Calculated properties

- SrCaS<sub>2</sub>O<sub>8</sub> [R-3, #148], uniaxial [0001] strain of +0.8%: r2SCAN calculated VBM–CBM gap 6.95 eV